{"compound": "rock-salt potassium iodide", "system": "geometry from r2SCAN plus rVV10 nonlocal correlation", "method": "HSE06", "remark": "on the structure from r²SCAN+rVV10, of the electrons alone, at long wavelengths", "index of refraction": 1.66, "Δn": 0.000, "experiment": "refractive index = 1.6666 (B1, at 589 nm)"}